RPBE run on atomic S adsorbed on bare CoSi2(111), ending in a Si-Co-Si trilayer, coverage 0.91 per nm² (remark: a bond of the surface opens) finished: shortest S-Si bond length between adsorbate and surface = 2.35 Å
r2SCAN+rVV10 run on atomic S on the mono-Cl Si(100) 2×1 dimer surface, adsorbate surface density 0.85 × 10¹⁸ m⁻² (remark: a bond of the surface opens) finished: shortest S-Si bond length between adsorbate and surface = 2.13 Å
r2SCAN+rVV10 run on adsorbed SF4 on clean Pnma NiSi(010), with b the shortest cell edge, molecular adsorption, coverage 0.89 nm⁻² (remark: the thin slab distorts; the surface is metastable, as it has a lower form; at best metastable, as a reacted form is lower in r2SCAN+rVV10) finished: shortest S-Si bond length between adsorbate and surface = 2.43 Å, shortest F-Ni bond length between adsorbate and surface = 2.06 Å, maximum change in S–F bond length upon adsorption = 0.207 Å
r2SCAN+rVV10 run on MeSH adsorbed on dried amorphous SiO2, with strained, exposed Si and 1.4 free OH per nm², molecular adsorption, coverage 0.69 nm⁻² (remark: one small patch, and a learned potential made the glass; the surface is metastable, as it has a lower form) finished: shortest S-Si bond length between adsorbate and surface = 2.33 Å, maximum change in S–H bond length upon adsorption = 0.002 Å, maximum change in C–H bond length upon adsorption = -0.001 Å, maximum change in S–C bond length upon adsorption = 0.000 Å